clean TiN(100), TiCl4 adsorbed on a full inhibitor layer of acetic acid (bound by AcOH → C2H3O2* + ½ H2; 5.6 per nm²), less one molecule per cell,, 1.78 nm² cell | r²SCAN+rVV10 (remark: not checked against measurements) | molecular adsorption energy (negative if bound): -1.93 eV
elementary step cyclo[C(CHCH)CHCHCHCHCH]* + O* -> cyclo[C(CHC)CHCHCHCHCH]* + OH* on the Ru(101̄1) surface | rev-vdW-DF2 | C-H distance in the transition state (breaking bond): 1.34 Å | H-O distance in the transition state (forming bond): 1.37 Å | magnitude of the transition state's imaginary frequency (rigid slab): 1443 cm-1 | net Bader charge on the adsorbate in the transition state: -1.48 e | zero-point correction to the forward barrier: -0.15 eV
an isolated pair of neutral Zn and Ga atoms, lowest electronic state found, spin-unrestricted | scalar-relativistic r²SCAN | net number of unpaired spins (0.6 Å apart): 1 | net number of unpaired spins (0.7 Å apart): 1 | net number of unpaired spins (0.8 Å apart): 1 | net number of unpaired spins (0.9 Å apart): 3 | net number of unpaired spins (1 Å apart): 3 | net number of unpaired spins (1.1 Å apart): 3
first transition state in the aqueous cleavage of the Ge-Ge bond of GeH2(GeH3)-GeH3 (a cluster model of germanium) by OH⁻, 3 further explicit waters, etchant at 1 mol/L, direct path with no adduct; at this point: Ge-O forms, Ge-Ge breaks and H transfer | ωB97M-V/SMD//B3LYP-D4 (remark: the vibrations don't confirm a saddle) | Ge-Ge Wiberg bond order (bond to the leaving group): 0.30 | intrinsic atomic orbital charge on the central Ge: 0.57 e | intrinsic atomic orbital charge on the leaving Ge: -0.30 e | Ge-O Wiberg bond order (forming bond): 0.55
polar orthorhombic (Pca21) Hf₀.₅Zr₀.₅O₂ with Sm on 6.25% of the cation sites and compensating vacancies on 1.56% of the O sites, stress-free, one quasi-random Hf15Zr15Sm2O63 cell, single domain, axis 1 the long one and 3 along the polarization as counted from fluorite | LDA (remark: not checked against measurements) | piezoelectric constant d33: -3.5 pm/V | piezoelectric constant d31: -0.3 pm/V | piezoelectric constant d32: -2.8 pm/V | piezoelectric constant d15: -1.5 pm/V | piezoelectric constant d24: 8.5 pm/V | piezoelectric constant d33,f of a clamped film (along c): -4.62 pm/V
alpha-quartz SiO₂ in P3₂21, oxygen interstitial, charge -1, spin 1/2, about C1 symmetry, nucleus: O with 2 Si at 1.69 to 1.80 Å, part of the defect, 1.98 Å from the atom with the most spin | r²SCAN on HSE06 geometries | net spin on the atom (in its Voronoi cell): 0.464 electrons
amorphous Ta₂O₅ with 4.7 OH per 100 Å² of surface, reaction O-H* + Ru(dmpd)2 → O-Ru(dmpd)* + Hdmpd (Ru(dmpd)2 = bis(2,4-dimethylpentadienyl)ruthenium), 1.27 nm² cell, gas at 10 Pa | transition-state theory on rev-vdW-DF2//r²SCAN+rVV10 (remark: this method missed its lab check on sticking probabilities; a higher saddle may lie on the way; an upper limit; one patch of a glass that a learned potential made; the slab has a lower form) | Arrhenius activation energy of the reaction from the adsorbed state (250 °C): 0.35 eV | log10 of the rate constant of the reaction from the adsorbed state in s⁻¹ (250 °C): 9.2 | log10 of the reaction probability per collision (250 °C): -1.1
MoO2Br2 adsorbed on Si-terminated tetragonal MoSi2(112) | detailed balance with unit sticking on RPBE//rev-vdW-DF2 (remark: the same calculation in rev-vdW-DF2 missed its lab check on binding energies; some starts fell apart, so it may be short-lived) | log10 of the desorption rate constant in s⁻¹ (200 °C): 3.7 | log10 of the desorption rate constant in s⁻¹ (300 °C): 6.2 | log10 of the desorption rate constant in s⁻¹ (400 °C): 7.9
the gas-phase reaction Sn(iBu)Cl3 → SnHCl3 + Me2C=CH2 | PBE0-D3(BJ) (remark: not checked against measurements) | reaction enthalpy at 298 K: 126.3 kJ/mol | reaction entropy at 298 K and 1 bar: 161 J/(mol K)
MgO, palladium at an interstitial site | DD-RSH-CAM (remark: a lower state may be missing; this method missed its lab check on levels) | emission width at 300 K (hole capture at charge 0): 0.76 eV
gaseous MoS, name: molybdenum monosulfide | ωB97X-D3(BJ) | Mo-S distance: 2.106 Å
zinc-blende BP in F4̄3m, tin-for-boron substitution | r²SCAN | distance from the Sn atom to its nearest neighbour, P (charge +1): 2.30 Å | displacement of the Sn atom from the lattice site (charge +1): 0.05 Å